Calculated properties

- amorphous In-Zn oxide (In:Zn = 1:5), Zn atom (neighbours O at 1.89, 1.95, 1.96 and 2.06 Å; nearest metal Zn at 2.74 Å), defect-free, quenched sample 3: r²SCAN (remark: not checked against measurements; a learned potential made the glass) initial-state Zn 1s binding-energy shift (relative to its element's mean in the defect-free film) -0.11 eV